Calculated properties

Within r2SCAN, BaUO4 (No. 57) is found to have a rms displacement along one axis at 0 K (Ba) of 0.038 Å, a rms displacement along one axis at 0 K (U) of 0.026 Å and a rms displacement along one axis at 0 K (O) of 0.063 Å.

Within r2SCAN, LiGdP4O12 (No. 15) (at a temperature of 600 K) is found to have a lattice thermal conductivity of 1.7 W/(m K), an isotopically pure lattice thermal conductivity of 1.7 W/(m K), a lattice thermal conductivity in 100 nm grains of 1.5 W/(m K), a lattice thermal diffusivity of 0.61 mm²/s, an isochoric heat capacity of 2.81 MJ/(m³ K) and a heat capacity weighted anharmonic linewidth percent of frequency of 3.9.

ordered ZnTe0.25Se0.5S0.25 (No. 121) (at a temperature of 600 K) was studied in r2SCAN, where its lattice thermal conductivity (a) equals 5.5 W/(m K), its lattice thermal conductivity (b) equals 5.5 W/(m K) and its lattice thermal conductivity (c) equals 5.7 W/(m K).

Within r2SCAN, MgZnSnO4 (No. 74) (at a temperature of 300 K) is found to have a cubic forces at classical thermal displacements percent of harmonic of 16, a four phonon percent of heat carrying phonons scattering of 4 and a tunnelling percent of conductivity of 2.

Y(CN2)F (No. 63) was studied in r2SCAN, where its mean on site force constant (Y) equals 196 N/m, its mean on site force constant (C) equals 910 N/m, its mean on site force constant (N) equals 520 N/m and its mean on site force constant (F) equals 100 N/m.

Bi3InS6 (Cmc21) was studied in r²SCAN+rVV10, where its mean on site force constant (Bi) equals 77 N/m, its mean on site force constant (In) equals 160 N/m and its mean on site force constant (S) equals 92 N/m.

ordered Sc2Se2.5S0.5 (No. 12) (at a temperature of 600 K) was studied in r2SCAN, where its median speed (heat carriers along the worst direction) equals 1.6 km/s and its median lifetime (heat carriers along the worst direction) equals 11 ps.

Conduction electrons in CaBiO(CO3)F (No. 54) was studied in HSE06 with spin–orbit coupling, where its Seebeck coefficient at 300 K (doping 1e+18 per cm³) equals -485 μV/K, its Seebeck coefficient at 300 K (doping 1e+19 per cm³) equals -288 μV/K, its Seebeck coefficient at 300 K (doping 1e+20 per cm³) equals -102 μV/K and its Seebeck coefficient at 300 K (doping 1e+21 per cm³) equals -24 μV/K.